| formula | space group | case | theory | remark | result |
|---|---|---|---|---|---|
| ZnPbS2 | P4mm | at 2 GPa | DFT-LDA | - | mean Fermi velocity 5.044 10⁵ m/s |
| LuIn3 | Pm-3m | - | rev-vdW-DF2 | - | mean Fermi velocity 7.949 10⁵ m/s; shear modulus (Hill average) 24.39 GPa; Young's modulus (Hill average) 64.02 GPa; elastic constant C11 84.80 GPa; elastic constant C12 42.88 GPa; elastic constant C44 26.99 GPa |
| CuZr | Pm-3m | +2% biaxial strain in the (111) plane, other dimensions held | r²SCAN | - | mean Fermi velocity 2.781 10⁵ m/s |
| HfNbN2 | P4/mmm, no. 123 | - | GGA-PBEsol | doubtful | mean Fermi velocity 8.380 10⁵ m/s |
| FeCo3 | Pm-3m, no. 221 | - | WC | doubtful | mean Fermi velocity 3.119 10⁵ m/s |
| BaSi | Cmcm | at 1 GPa | GGA-PBEsol | doubtful | mean Fermi velocity 2.981 10⁵ m/s |
| Heusler Co2MnSb | Fm-3m | - | GGA-PBE | - | mean Fermi velocity 4.196 10⁵ m/s; largest spin moment on one atom 3.337 μB |
| AuCu3-type YSn3 | Pm-3m, no. 221 | uniaxial [111] strain of -3.6% | GGA-PBEsol | - | mean Fermi velocity 6.975 10⁵ m/s; energy relative to the unstrained cell 8.358 meV/atom; uniaxial stress, positive in tension -3.060 GPa |